| formula | space group | system | theory | remark | result | experiment |
|---|---|---|---|---|---|---|
| ordered Hf₀.₂₅Zr₀.₇₅IrAs | P4̄3m, no. 215 | - | r2SCAN | - | atomic volume 19.1 Å³ per atom | - |
| Hf₃AuAl₃Si₂ | P6̄2m, no. 189 | - | HISS | - | calculated bandgap 0.00 eV | - |
| ordered Sn₀.₅Ge₀.₅O | P4/nmm, no. 129 | +2% uniaxial strain along [100] | r2SCAN+rVV10 | doubtful | lowest zone-center optical phonon frequency (negative if imaginary) -92.55 cm^-1 | - |
| NaGeP | R3m, no. 160 | - | r2SCAN | - | electron band mass 0.29 m_0 | - |
| ordered Mg₀.₂₅Hg₀.₇₅Se₀.₂₅Te₀.₇₅ | R3m, no. 160 | - | PET-MAD-S 1.6 (machine-learned potential) | without LO-TO splitting | highest-frequency Γ mode without LO–TO splitting 262 cm^-1 | - |
| RaMgPH | P3m1, no. 156 | -0.5% biaxial strain in the (0001) plane | HSEsol | - | calculated bandgap 2.62 eV | - |
| ordered Cd₀.₆Hg₀.₄Se | R3m, no. 160 | +1% biaxial strain in the (10-10) plane | r2SCAN | - | cell length c 53.72 Å; mass per unit volume 6.404 g/cc; mean nearest-neighbour distance 2.667 Å; smallest first-neighbour distance of mercury 2.681 Å; maximum first-shell Hg–neighbour separation r_max 2.686 Å; relative change in the (101̄0) interplanar spacing -1.115 % | - |
| HfTiV4 | F-43m | - | LDA | - | DOS near E_F (about ±0.2 eV) 1.991 states/eV per atom | - |
| InAl₂NAs₂ | Cm, no. 8 | - | r2SCAN+SOC | - | DOS near E_F (about ±0.2 eV) 0.037 states/eV per atom | - |
| PbHg₂ZnS₄ | R3m, no. 160 | - | vdW-DF-cx | doubtful: it includes the strain energy of another functional's geometry | formation enthalpy -0.37 eV/atom | - |
| WC-type HfS | P6̄m2, no. 187 | - | MACE-MPA-0 (machine-learned potential) | - | atomic volume 17.2 Å³ per atom | - |
| KHg₂InSe₄ | I222, no. 23 | +3% shear strain between [100] and [010] | PBEsol | without LO-TO splitting | highest-frequency Γ mode without LO–TO splitting 240 cm^-1 | - |
| BaNi₃ | R3̄m, no. 166 | +1% uniaxial strain along [0001] | WC | - | calculated bandgap 0.00 eV | - |
| ordered InAs₀.₆Sb₀.₄ | R3m, no. 160 | - | PET-OMAD-S (machine-learned potential) | - | G_VRH 21.45 GPa; VRH Young's modulus 55.74 GPa; C11 79.12 GPa; C12 30.04 GPa; C13 28.26 GPa; C33 85.80 GPa | - |
| TaTi₂C₂N | P3m1, no. 156 | - | PBEsol | - | ρ(300 K) 21.9 μΩ-cm | - |
| SrZnNCl | Cm, no. 8 | - | AFQMC | - | atomisation energy per atom 3.332 eV/atom | - |
| CoInSi | P2₁/m, no. 11 | +3% biaxial strain in the (010) plane | vdW-DF3-opt2 | - | DOS near E_F (about ±0.2 eV) 0.533 states/eV per atom | - |
| β-cristobalite SiO₂ | I4̄2d, no. 122 | +2% uniaxial strain along [110], other dimensions held | HSE06 | - | calculated bandgap 7.60 eV | unstrained SiO2 (α-quartz, P3121): band gap = 8.9 eV |
| CoSb2-type IrN₂ | - | - | r2SCAN | without LO-TO splitting | highest-frequency Γ mode without LO–TO splitting 882 cm^-1 | - |
| Sr₃Ga₃Ge₂SbO₁₄ | P321, no. 150 | +3% biaxial strain in the (0001) plane, other dimensions held | SevenNet-l3i5 (machine-learned potential) | - | strain energy 14.84 meV per atom; average in-plane stress (tensile positive) 5.316 GPa | - |
| ordered Mg₀.₅Hg₀.₂₅Zn₀.₂₅Te | R3m, no. 160 | - | r2SCAN+D3(BJ) | - | formation enthalpy -0.67 eV/atom | - |
| K3H2F | Immm | at 1.5 GPa | r2SCAN | - | cell length a 3.817 Å; b-axis length 5.387 Å; cell length c 11.47 Å; mass per unit volume 1.948 g/cc; mean nearest-neighbour distance 2.670 Å | - |
| Li2BeSnTe4 | I-4 | - | PBEsol | - | C13 25.99 GPa; C33 41.75 GPa; C44 18.91 GPa; Poisson's ratio from the Hill-averaged bulk and shear moduli 0.312; isotropic aggregate V_P 3.153 km s⁻¹; transverse acoustic velocity v_T in polycrystalline form 1.648 km s⁻¹ | - |
| PdAlO₂ | P6₃/mmc, no. 194 | - | HSE06 | - | calculated bandgap 0.00 eV | - |